First-principles data

rev-vdW-DF2//r2SCAN+rVV10 predicts that HfCl$_{4}$/hydroxylated m-HfO$_{2}$(001), bridging OH density 7.6 nm⁻² (adsorbed without dissociation, 0.95/nm²) (remark: not checked against measurements; partly dissociated, with a bond stretched by over 18%) has an E$_{ad}$ (negative values indicate attraction to the surface) of -2.35 eV. PBEsol on rescaled r2SCAN geometries predicts that C trapped at a vacancy of Al in RuAl (Pm-3m) (remark: not checked against measurements; the lone vacancy reconstructs, with one Ru atom moved from its own site to a site of Al) has a log₁₀(N$_{vac}$/N$_{host}$) for a trapped C fraction of 0.5 at T = 100 °C of -15.9, a log₁₀(N$_{vac}$/N$_{host}$) for a trapped C fraction of 0.5 at T = 400 °C of -8.8 and a log₁₀(N$_{vac}$/N$_{host}$) for a trapped C fraction of 0.5 at T = 800 °C of -5.5. optB88-vdW//rev-vdW-DF2 predicts that the reaction Al(CH3)3Cl* + Cu* → Al(CH3)2Cl* + Cu(CH3)* on Cu(111) (remark: the same calculation in rev-vdW-DF2 missed its lab check; the saddle is only one stage's, and another may be higher; DFT didn't follow the whole path) has an E$_{act}$ vs. separately adsorbed reactants of 0.02 eV. scalar-relativistic Hartree-Fock gives a neutral O atom interacting with a neutral Co atom in vacuum (head-on impact, CM-frame energies, lowest electronic state obtained) (remark: not checked against measurements) a r$_{min}$ at 3 eV of 1.375 Å, a r$_{min}$ at 10 eV of 1.185 Å, a r$_{min}$ at 30 eV of 0.970 Å, a r$_{min}$ at 100 eV of 0.731 Å, a r$_{min}$ at 300 eV of 0.550 Å and a r$_{min}$ at 1000 eV of 0.3798 Å. ωB97M(2) with measured sublimation enthalpies and rev-vdW-DF2's formation energy of the solid predicts that the reaction Rh(CH2CHCH2)3(g) + 5/2 SiH2Cl2(g) → RhSi(s) + 3 CH3CHCH2(g) + 3/2 SiCl2(g) + 2 HCl(g) (remark: the same calculation in ωB97M-V missed its lab check) has an enthalpy of reaction at 298 K of 0.32 eV. r2SCAN+rVV10 with PBEsol's Born charges and ε∞ predicts that the Ruddlesden–Popper (RP) compound Sr$_{4}$Ti$_{3}$O$_{10}$ ((001)-oriented film under +0.5% biaxial strain, space group I4/mmm, axes of the ideal Ruddlesden-Popper cell with a ≤ b, single domain, 0 K, constant strain) (remark: this method missed its lab check; functionals disagree on whether it's polar) has a smallest eigenvalue of the static dielectric tensor of 35.9, an intermediate principal value of the static permittivity tensor of 1300 and a largest principal static dielectric constant of 2020. r2SCAN-D4//PBE0-D3(BJ) gives the gas-phase reaction In(OEt)3 + H2O → In(OH)(OEt)2 + EtOH (remark: not checked against measurements) a 298 K reaction enthalpy of 2.4 kJ/mol. PBEsol ΔSCF on HSE06 geometries predicts that a Si atom (bonded to 2 O at 1.62 to 1.65 Å, 1 Si at 2.37 Å and 1 Ge at 2.46 Å; 1.0 Å into the Si0.25Ge0.75 from the interface) in a stack of SiO2 on relaxed Si0.25Ge0.75(001) (remark: atoms' shifts narrowly missed their lab check; one small model of the interface; the alloy is an ordered stand-in; the frozen core made Si's shifts 12% too large in test molecules) has a Si 2p chemical shift from the average binding energy in the bulk-like region of the Si$_{0.25}$Ge$_{0.75}$ of 1.70 eV, an initial-state contribution to the Si 2p core-level shift relative to the mean line inside the Si$_{0.25}$Ge$_{0.75}$ of 1.04 eV and a final-state screening component of the Si 2p XPS shift from the mean line in the bulk-like region of the Si$_{0.25}$Ge$_{0.75}$ of 0.66 eV. r²SCAN predicts that polar orthorhombic HfO$_{2}$ with Ce substituting for 6.25% of the cations ((001) film, 0% biaxial strain, one Hf$_{30}$Ce$_{2}$O$_{64}$ SQS) (remark: not checked against measurements) has a mean strain-clamped static permittivity, electronic plus ionic of 22.9, a film k value (static, out-of-plane, fixed strain) of 23.6, a mean electronic dielectric constant of 4.86, a static dielectric constant along the long a axis at fixed strain of 20.2, an ε$_{b}$ at fixed strain (static) of 24.8 and an ε$_{cc}$(0) at fixed strain, c being the polar axis of 23.6. rev-vdW-DF2//r2SCAN+rVV10 gives the reaction Al(en)* + 3 F* → Al vacancy + AlF3(en)(g) (en = ethylenediamine) at a top Al atom (originally bonded to 5 F) on α-AlF$_{3}$(01-12), 5c site (1.92 nm^2 surface supercell) (remark: not checked against measurements) an etch product desorption energy of 5.83 eV. r²SCAN gives N on O's site near the interface of amorphous SiO$_{2}$ on amorphous InGaZnO$_{4}$ (model 2) (3.5 Å into the a-InGaZnO$_{4}$ from interface 1) (remark: one site in one model; the same calculation in HSE06 missed its lab check) a +1/-1 trap level above the valence band edge of amorphous InGaZnO$_{4}$ of 0.34 eV. r²SCAN predicts that an O atom (neighbours Zn at 2.01 Å (which has 4 O), Zn at 2.03 Å (4 O), Zn at 2.09 Å (4 O), In at 2.24 Å (5 O); 2.35 Å from the defect) at interstitial H (charge 0; as H on metal; nearest metals Zn at 1.8 Å, Zn at 1.8 Å, Zn at 2.9 Å, Zn at 3.1 Å and In at 3.6 Å) in amorphous InZnO_x (In/Zn = 1/1) (remark: a learned potential made the glass; this form is never the stable one in HSE06) has a spin-up minus spin-down s-electron count in the atomic PAW sphere of 0.007 electrons and a p-orbital spin population in the atom's PAW sphere of 0.182 electrons. GGA-PBEsol predicts that monoclinic (P21/c) Hf0.5Zr0.5O2 with La on 12.5% of the cation sites and Ta on 12.5% of the cation sites (stress-free, one quasi-random Hf12Zr12La4Ta4O64 cell) (remark: not checked against measurements; the polar phase is strongly distorted) has a ΔE vs. Pca2_1 of -13.0 meV per formula unit. r2SCAN with spin–orbit coupling gives B2 LaMg (r2SCAN-relaxed structure) a ballistic-limit conductance per cross-sectional area, current crossing the (001) plane of 0.408 ×10¹⁵ S/m², a ballistic-limit conductance per cross-sectional area, current crossing the (110) plane of 0.471 ×10¹⁵ S/m² and a ballistic-limit conductance per cross-sectional area, current crossing the (111) plane of 0.493 ×10¹⁵ S/m². r2SCAN+rVV10 predicts that a surface W atom (bonded to 10 W, and to 2 O of the adsorbate; 0.1 Å above the adsorbate-free surface's top heavy atom) beside reacted RuO4 (split into Ru (on W) and 4 × O (on W)) on clean W(110) surface (coverage 0.88 × 10¹⁴ cm⁻²) (remark: other products may be lower) has a lower end of the W–W bond-length range of 2.67 Å, a longest W-W bond distance of 3.19 Å, a shortest W–O_ads bond distance of 2.05 Å and a length of the longest tungsten–oxygen bond to the adsorbed species of 2.09 Å. r2SCAN on HSE06 geometries gives Al on the Si site (Al$_{\mathrm{Si}}$) in 4H-CSi (P6$_{3}$mc, no. 186) (4H polytype, charge 0, spin 1/2, on the hexagonal site of Si, about C1 symmetry, nucleus: Si with 4 C at 1.86 to 1.90 Å, 4.83 Å from the atom with the most spin) (remark: the cell is far too small for this state; sensitive to the k-mesh) a Voronoi atomic spin population ρ of 0.004 electrons. r²SCAN predicts that Ge on the N site (Ge$_{\mathrm{N}}$) in wurtzite AlN (spin magnetic moments of 2 and 3 μB in charge states +3 and +2, respectively) (remark: one charge is never the lowest (negative U); a lower electronic state was found; such values missed their lab check) has a Franck–Condon shift d$_{FC}$ in charge state +3, from the geometry of charge state +2 of 0.76 eV, an electron–phonon coupling strength (Huang–Rhys factor) in charge state +3, from the geometry of charge state +2 of 18, an effective phonon energy ħΩ in charge state +3, along the +3/+2 configuration coordinate of 34 meV, a Franck–Condon shift d$_{FC}$ in charge state +2, from the geometry of charge state +3 of 2.58 eV, an electron–phonon coupling strength (Huang–Rhys factor) in charge state +2, from the geometry of charge state +3 of 51 and an effective phonon energy ħΩ in charge state +2, along the +3/+2 configuration coordinate of 49 meV. r²SCAN predicts that H on O's site in B-Ta2O5 (C2/c) (on the 8f site with 2 Ta neighbours at a mean 1.92 Å) has a number of unpaired electrons (q = +1) of 0.0 and a number of unpaired electrons (q = 0) of 1. r²SCAN predicts that the fcc Cu(111)/NaCl-type TiN(001) (2 atomic layers)/fcc Cu(111) stack (layers given from bottom to top, coincidence supercell of 5:3:5 surface cells, strain ≤ 2.3%, close-packed directions rotated by 14° then 14° from one crystal to the next, both leads in the same orientation) (remark: this method missed its lab check; an idealized interface) has a W$_{adh}$ (TiN/upper Cu) of 1.48 J m-2. transition-state theory on PBE0-D3(BJ) predicts that the gas-phase reaction Ca(NMe2)2 → CaH(NMe2) + MeN=CH2 (remark: not checked against measurements; the saddle lies below the separated products) has a log10 of the HPL rate constant k∞ in s⁻¹ at 200 °C of 0.1, a log10 of the HPL rate constant k∞ in s⁻¹ at 300 °C of 3.5 and a log10 of the HPL rate constant k∞ in s⁻¹ at 400 °C of 5.8. B2GP-PLYP-D3(BJ)//ωB97X-D3(BJ) predicts that the gas-phase dissociative ionization e⁻ + MoCpH(CO) → MoH(CO) + Cp⁺ + 2 e⁻ (remark: not checked against measurements) has a 0 K thermochemical limit for the reaction of 12.63 eV. optB88-vdW//rev-vdW-DF2 predicts that Ni(PF3)2 adsorbed on Ni-terminated δ-Ni2Si(100) (axes b < a < c) (remark: the same calculation in rev-vdW-DF2 missed its lab check; some starts fell apart, so it may be short-lived) has a formation energy relative to Ni(s), HF(g), PH$_{3}$(g) and H$_{2}$(g) of -5.26 eV. RPBE//rev-vdW-DF2 gives the reaction NH3* → NH2* + H* on Ru(0001) precovered with 1.3 dmpd per nm² (1.59 nm² cell, dmpd: 2,4-dimethylpentadienyl) an activation energy from the adsorbed reactant of 1.17 eV and an E$_{a}$,rev (from separately adsorbed products) of 1.35 eV. HSE06 on r2SCAN geometries predicts that a Ga atom (bonded to 4 O; 3.78 Å from the defect) at an O vacancy holding two H (charge +2; as one H on metal and a hydroxyl; the missing O was bonded to 2 In and 1 Zn; nearest metals In at 2.1 Å, In at 2.1 Å, Zn at 2.6 Å, Zn at 3.6 Å and Zn at 3.6 Å) in amorphous InGaZnO4 of low density (5.53 g/cm³) (remark: such values missed their lab check; a learned potential made the glass) has a quadrupole interaction constant C_Q of the ⁷¹Ga nucleus of 20.7 MHz. HSE06 on r2SCAN+rVV10 geometries predicts that O-deficient, Sc-doped monoclinic ZrO$_{2}$ (P21/c), 6.25% of cation sites holding Sc and 1.56% of O sites empty for charge neutrality (lattice-matched to the polar phase's (001) plane under +1% biaxial strain, own minimum-energy orientation, cation disorder from a single Zr$_{30}$Sc$_{2}$O$_{63}$ SQS) (remark: not checked against measurements) has a ΔE relative to the polar Pca2_1 film of -57.0 meV per formula unit. harmonic transition-state theory on RPBE//rev-vdW-DF2 gives dissociation of H from adsorbed SiH$_{3}$OC(CH$_{3}$)(CHC(CH$_{3}$)(O)), leaving SiH$_{2}$OC(CH$_{3}$)(CHC(CH$_{3}$)(O))* with H* also adsorbed, on the Si-terminated (111) facet of CoSi$_{2}$ (remark: a lower, chelated state may have been missed; the saddle is mainly another motion than the bond's breaking; the reactant is unbound in this method, so this means little) a log10(k$_{1}$/s⁻¹), forward step, T = 200 °C of 8.5, a log10(k$_{1}$/s⁻¹), forward step, T = 300 °C of 9.1 and a log10(k$_{1}$/s⁻¹), forward step, T = 400 °C of 9.5. HSE gives an oxygen–hafnium divacancy (Vac$_{\mathrm{O}}$–Vac$_{\mathrm{Hf}}$) in zircon-type HfO$_{4}$Si (most stable configuration of each charge state) (remark: not checked against measurements) a (-3/-2) CTL above the VBM of 4.79 eV, a shift per unit pressure of the (-2/-3) defect level measured from the valence band edge, E$_{T}$ − E$_{V}$ of -5 meV/GPa and a ∂(E$_{CBM}$ − ε(-2/-3))/∂P of 30 meV/GPa. ωB97X-D3(BJ) gives gaseous YF⁺ (doublet, cation of: yttrium monofluoride) a distance between the yttrium and fluorine atoms of 1.889 Å. r2SCAN+rVV10 gives Co$_{2}$(CO)$_{8}$ on the hydroxylated (0001) face of alpha-phase Al$_{2}$O$_{3}$ bearing 15.3 bridging OH nm⁻² (adsorbed without dissociation, 0.73/nm²) a substrate deformation energy E$_{def}$,sub of 0.01 eV, an adsorbate deformation energy of 0.02 eV, an interaction energy of the deformed adsorbate and surface of -0.61 eV and an E$_{ads}$,nl (nonlocal dispersion part of the adsorption energy) of -0.41 eV. transition-state theory on r2SCAN-D4//PBE0-D3(BJ) predicts that the gas-phase reaction SiMe3(NHSiMe3) + H2O → SiMe3(OH) + SiMe3(NH2) (remark: not checked against measurements; the barrier from the reactants' complex may be much higher) has a log10(k$_{obs}$/s⁻¹) under pseudo-first-order conditions, 100 Pa co-reactant, 200 °C of -9.7, a log10(k$_{obs}$/s⁻¹) under pseudo-first-order conditions, 100 Pa co-reactant, 300 °C of -7.7 and a log10(k$_{obs}$/s⁻¹) under pseudo-first-order conditions, 100 Pa co-reactant, 400 °C of -6.3. HSE06 (partly with r2SCAN force constants) + T-matrix and Boltzmann transport gives a Nb substitutional (Nb$_{\mathrm{C}}$) in cubic diamond (C) (net charge: -1, unpaired electrons: 2, free-carrier scattering omitted) (remark: the same calculation in r2SCAN missed its lab check on dopants that give free carriers; leaves out scattering by the defect's spin or reorientation; from a small supercell, whose images affect the defect strongly) a critical defect concentration for a 10% drop in κ$_{L}$ at 300 K of 1.3e+18 cm⁻³ and a critical defect concentration for a 50% drop in κ$_{L}$ at 300 K of 1.7e+19 cm⁻³. rev-vdW-DF2//r2SCAN+rVV10 gives the reaction OH* + H2 → H* + H2O on TiN(111) terminated by a full O overlayer where the next N plane would sit, with one H per three O (simulation cell cross-section 0.93 nm²) (remark: r2SCAN+rVV10 missed its lab check on barriers) a reaction barrier from the adsorbed state of 2.62 eV and an E$_{TS}$ relative to the separated reactants of 2.54 eV.